Crystal	Symmetry	System	Theory	Remark	Relative total energy (P3m1 phase taken as zero) [meV per atom]
2H-SiC	P63mc	started as wurtzite	WC	doubtful: it includes the strain energy of another functional's geometry	3.13
CdHgSe2	P-4m2	-	PBE+D3	-	-2.65